Calculated properties

| Compound | System | Method | Remark | Net number of unpaired spins (0.9 Å apart) |
|---|---|---|---|---|
| two-atom system of uncharged Si and Fe in free space | unrestricted formalism, lowest electronic state obtained | scalar-relativistic ωB97M-V | unlike r2SCAN's | 0.00 |